Simulation summary

Crystal; Symmetry; System; Method; Remark; Nearest-neighbour Ga–C distance, charge state 0 [Å]; Ga displacement from the ideal lattice site, charge state 0 [Å]; Nearest-neighbour Ga–C distance, charge state -1 [Å]; Ga displacement from the ideal lattice site, charge state -1 [Å]
3C-SiC; F-43m; Ga on Si's site; DD-RSH-CAM; this charge state isn't settled; 1.98; 0.04; 2.01; 0.00